Calculated properties

1. α-aluminium oxide, C_{Al}-Hᵢ, charge -1, spin 1/2, about C1 symmetry, nucleus: O with 3 Al at 1.75 to 1.83 Å, 2.31 Å from the atom with the most spin: r2SCAN on HSE06 geometries (remark: this charge is never the stable one) ¹⁷O quadrupolar coupling constant C_Q 3.46 MHz, Voronoi spin population of the atom 0.062 electrons
2. gaseous GaBr3(NHMe2), name: tribromo(dimethylamine)gallium: r2SCAN-D4//ωB97X-D3(BJ) (remark: not checked against measurements) ionisation energy (vertical) 9.28 eV, adiabatic ionization energy 9.09 eV, adiabatic electron affinity (AEA) 0.99 eV, anion vertical detachment energy 2.46 eV
3. interstitial C near the interface of SiO2 on the polar faces of 4H-SiC, 0.5 Å into the 4H-SiC from interface 1, the Si face, (0001), of 4H-SiC against SiO2, bonded to 2 C + 1 Si at charge +2, bonded to 1 C + 3 Si at charge -2, Fermi level at the VBM of 4H-SiC, against graphite: HSE06 hybrid DFT (remark: one site in one model; not checked against measurements) formation energy of the defect with charge q = +2 3.06 eV, formation energy of the defect with charge q = +1 3.87 eV, formation energy of the defect with charge q = 0 5.19 eV
4. adlayer of Al(CH₃) on the Al-terminated (110) surface of Al₃Ti, in-plane cell area 1.4 nm²: optB88-vdW//rev-vdW-DF2 (remark: not checked against measurements) ΔE_f per adsorbate at 0.7 nm^-2 vs. Al(s), CH₄(g), H₂(g), mean -0.05 eV, ΔE_f per adsorbate at 2.9 nm^-2 vs. Al(s), CH₄(g), H₂(g), mean 0.03 eV, ΔE_f per adsorbate at 4.3 nm^-2 vs. Al(s), CH₄(g), H₂(g), mean 0.05 eV, ΔE_f per adsorbate at 5.7 nm^-2 vs. Al(s), CH₄(g), H₂(g), mean 0.05 eV, ΔE_f per adsorbate at 8.6 nm^-2 vs. Al(s), CH₄(g), H₂(g), mean 0.15 eV, ΔE_f per adsorbate at 10.0 nm^-2 vs. Al(s), CH₄(g), H₂(g), mean 0.33 eV
5. reaction ZrH₃⁺(g) → ZrH₂⁺(g) + H(g): ωB97M-V//ωB97X-D3(BJ) (remark: not checked against measurements) 0 K dissociation energy 2.58 eV
6. dissociation of adsorbed AlBrCl₃ into adsorbed AlCl₃ and Br on the Al/Sc-terminated Al₃Sc(111) surface: harmonic transition-state theory on optB88-vdW//rev-vdW-DF2 (remark: the same calculation in rev-vdW-DF2 missed its lab check on barriers) lg(k_fwd/s⁻¹) at 200 °C 9.8, lg(k_fwd/s⁻¹) at 300 °C 10.2, lg(k_fwd/s⁻¹) at 400 °C 10.5, log10 of the backward rate constant in site⁻¹ s⁻¹ at 300 °C and unit coverages 4.4
7. Cl⁺ elimination from PtCl₂(CO)⁺ in vacuum to yield PtCl(CO): ωB97M-V//ωB97X-D3(BJ) (remark: not checked against measurements) 0 K dissociation energy 5.49 eV
8. aqueous cleavage of the Sn-O bond of Sn(OH)3-OZn(OH)(H2O)2 (a cluster model of an oxide of In, Ga, Zn or Sn, such as IGZO or ITO) by HF2⁻, with 3 extra explicit water molecules and 1 M etchant, route where the new group first attaches to the metal: B3LYP-D4/C-PCM (remark: this method missed its lab check; the metal has fewer neighbors than in many solids, so may react far more easily than its film; the metal may hold too few waters; ωB97M-V's barriers on metals are below measured ones; forms with a further bridge, which can be much lower, were left out) rise in G at 25 °C evaluated between the same two points as the ωB97M-V barrier 62.3 kJ/mol
9. bare Cu(111) versus amorphous Al2O3 with 7.2 OH per nm², initial uptake of isopropoxodimethylaluminium after the inhibitor bis(dimethylamino)dimethylsilane (100 Pa; a layer with a one-molecule gap in each cell wherever it stays), precursor at 10 Pa: transition-state theory on optB88-vdW//r2SCAN+rVV10 (no better than guessing on published processes) (remark: r2SCAN+rVV10 missed its lab check on sticking probabilities; first steps on ideal surfaces, not a film's selectivity; one patch of a glass that a learned potential made; the slab has a lower form; this approach missed its lab check on selectivity) log10(R_Cu(111)/R_Al₂O₃) for uptake at 150 °C -0.1
10. gas-phase dissociative electron attachment e⁻ + Hf(NMe2)2(NEtMe) → Hf(NMe2)2 + NEtMe⁻: B2GP-PLYP-D3(BJ)//ωB97X-D3(BJ) (remark: not checked against measurements) thermochemical onset at 0 K 3.21 eV
11. a-In–Ga–Zn–O with cation ratio In:Ga:Zn = 1:2:1, In atom (neighbours O at 2.19, 2.19, 2.22, 2.25 and 2.31 Å; H at 1.75 Å; nearest metal Zn at 2.94 Å; 1.75 Å from the defect) at interstitial H (charge -1; as H on metal; nearest metals In at 1.8 Å, Ga at 2.2 Å, Ga at 2.7 Å, Zn at 3.1 Å and In at 3.1 Å): LAK ΔSCF on r2SCAN geometries (remark: not checked against measurements; a learned potential made the glass; usually not the lowest form at this charge; without the cell's charged background, about 0.2 eV higher per unit of positive charge) In 3d XPS binding energy shift vs. the mean over In atoms in the defect-free film -0.18 eV
12. hydroxylated (101̄0)-oriented wurtzite ZnO surface with 3.0 × 10¹⁴ terminal OH, 3.0 × 10¹⁴ bridging OH and 3.0 × 10¹⁴ H₂O per cm², band of the O-H stretch of hydrogen-bonded OH bonded to three Zn (4 modes per cell), in-plane cell area of 1.3 nm²: r2SCAN+rVV10 (remark: such values missed their lab check in r2SCAN+rVV10) lowest harmonic frequency in the band 3158 cm-1, max. harmonic freq. in the band 3168 cm-1